DFT results

Calculations on BaMg2Bi2 (P-3m1) ((0001) plane strained biaxially by +1.5%) with PBE+D3(BJ) yield an E_strained − E_unstrained of 3.226 meV atom⁻¹ and an average in-plane normal stress (+ tensile, − compressive) of 1.032 GPa. With DFT (PBEsol), we obtain for BaCdBiF (P4/nmm) a mean atomic volume of 26 Å3/atom.